Computed values

Within PBE0-D3(BJ), gaseous NbOBr3 is found to have a coordination bond length Nb-O, central atom to ligand of 1.668 Å, a coordination bond length Nb-Br, central atom to ligand of 2.422 Å, a central Nb atomic charge from intrinsic atomic orbitals of 1.28 e and an atoms-in-molecules (AIM) charge of the central Nb atom of 2.30 e.
the gas-phase protolysis NbCl5 + H2O2 → Nb(OOH)Cl4 + HCl was studied in ωB97X-D3(BJ), where its Nb-O distance (new bond, first product) equals 1.95 Å, its Mayer bond order (MBO) of the newly formed Nb–O bond in the first product equals 1.31, its partial atomic charge (Hirshfeld) on Nb in product 1 equals 0.75 e, its d(H–Cl) of the new bond in the second product equals 1.28 Å and its Mayer bond order of the new H-Cl bond in the second product equals 0.99.